Calculated properties

a-InGaZnO4 model prepared by cooling at 3 K/ps, Ga atom (neighbours O at 1.81, 1.85 and 1.88 Å; nearest metal Ga at 2.55 Å; 1.89 Å from the defect) with the most spin in its sphere at an O vacancy (charge +1; the missing O was bonded to 3 Ga; nearest metals Ga at 1.9 Å, Ga at 1.9 Å, Ga at 2.2 Å, Ga at 2.9 Å and Zn at 3.4 Å) by HSE06 on r²SCAN geometries (remark: a learned potential made the glass; this form is never the stable one in HSE06) -> net s spin on the atom (in its PAW sphere) 0.077 electrons, net p spin on the atom (in its PAW sphere) 0.125 electrons, net d spin on the atom (in its PAW sphere) 0.017 electrons